First-principles data

Ti₂HfCN₂ (#139), -3% uniaxial strain along [001]
functional: DFT-PBEsol
electronic density of states near the Fermi level (within about 0.2 eV): 0.345 states/eV per atom
energy relative to the unstrained structure: 19.61 meV per atom
uniaxial stress (+ tensile, − compressive): -21.50 GPa

RuCoSi4 (R-3m)
functional: SCAN
electronic density of states near the Fermi level (within about 0.2 eV): 0.325 states/eV per atom

Ta2VC3 (Immm)
functional: DFT (LDA)
electronic density of states near the Fermi level (within about 0.2 eV): 0.445 states/eV per atom

ZrMoTe₄ (#10)
functional: r²SCAN+rVV10
electronic density of states near the Fermi level (within about 0.2 eV): 0.675 states/eV per atom